GGA-PBE predicts that CuCr2S4 (Fd-3m) has a density of states N(E) averaged over approximately EF ± 0.4 eV of 0.407 states/eV per atom, a spin polarization near the Fermi level of 81.28 % and a maximum site-projected spin moment of 2.712 μ_B.

PET-OMat-S+D3(BJ) (machine-learned potential) predicts that orthorhombic ordered W0.75Mo0.25Se2 (No. 25) (under uniaxial strain of +1.2% in the [010] direction) has a mean atomic volume of 20.1 Å³/atom.